## Ni₄Ta₃ (space group I4/mmm, tetragonal)
PBEsol+DMFT results
maximum PM-phase persistent d-shell moment: 0.039 μB
maximum equal-time d-shell moment: 1.042 μB
effective mass enhancement: 1.134

## CoGaGe (space group P4/nmm)
PBEsol+DMFT results
maximum PM-phase persistent d-shell moment: 0.283 μB
maximum equal-time d-shell moment: 1.374 μB
effective mass enhancement: 1.471

## Nb2TiMo (space group P4/mmm)
PBEsol+DMFT results
maximum PM-phase persistent d-shell moment: 0.247 μB
maximum equal-time d-shell moment: 1.750 μB
effective mass enhancement: 1.156

## 2H-CuAlO2 (space group P63/mmc), +1% biaxial strain in the (10-10) plane
PBEsol+DMFT results
maximum PM-phase persistent d-shell moment: 0.006 μB
maximum equal-time d-shell moment: 0.357 μB

## FeInO4 (space group I41md), on the lattice of FeAlO4
PBEsol+DMFT results
maximum PM-phase persistent d-shell moment: 2.634 μB
maximum equal-time d-shell moment: 2.927 μB

## perovskite-type BRh₃Sc
PBEsol+DMFT results
maximum PM-phase persistent d-shell moment: 0.108 μB
maximum equal-time d-shell moment: 1.218 μB
effective mass enhancement: 1.186

## V₂S₅ (vanadium pentasulfide) (space group P2₁/m, monoclinic), -0.5% uniaxial strain parallel to [010]
PBEsol+DMFT results
maximum PM-phase persistent d-shell moment: 0.067 μB
maximum equal-time d-shell moment: 1.752 μB
effective mass enhancement: 1.160

## FeGaSi₂ (space group Cmcm, orthorhombic)
PBEsol+DMFT results
maximum PM-phase persistent d-shell moment: 0.091 μB
maximum equal-time d-shell moment: 1.600 μB
effective mass enhancement: 1.162

## CrGe2 (space group P6222)
PBEsol+DMFT results
maximum PM-phase persistent d-shell moment: 0.261 μB
maximum equal-time d-shell moment: 1.986 μB

## MgSc2Fe (space group P4/mmm)
PBEsol+DMFT results
maximum PM-phase persistent d-shell moment: 0.202 μB
maximum equal-time d-shell moment: 1.662 μB
effective mass enhancement: 1.157

## CoInMn₂N (space group P4/mmm, tetragonal), biaxially strained by +2% in the (001) plane
PBEsol+DMFT results
maximum PM-phase persistent d-shell moment: 2.449 μB
maximum equal-time d-shell moment: 2.924 μB

## Co₂Cu₂Pd (space group C2/m, monoclinic)
PBEsol+DMFT results
maximum PM-phase persistent d-shell moment: 1.208 μB
maximum equal-time d-shell moment: 1.724 μB
effective mass enhancement: 3.193

## MnNi₂Zr (space group Pmmm, orthorhombic)
PBEsol+DMFT results
remark: not the ground state
maximum PM-phase persistent d-shell moment: 2.622 μB
maximum equal-time d-shell moment: 3.009 μB

## GeHf₂Ti (space group Cmcm, orthorhombic)
PBEsol+DMFT results
maximum PM-phase persistent d-shell moment: 0.333 μB
maximum equal-time d-shell moment: 1.655 μB
effective mass enhancement: 1.194

## IKNiO₆ (space group P312, trigonal), -1.2% uniaxial strain parallel to [0001]
PBEsol+DMFT results
maximum PM-phase persistent d-shell moment: 0.015 μB
maximum equal-time d-shell moment: 1.177 μB

## Fe2P2O7 (space group C2/m), +1% uniaxial strain along [010], other dimensions held
PBEsol+DMFT results
maximum PM-phase persistent d-shell moment: 3.878 μB
maximum equal-time d-shell moment: 3.894 μB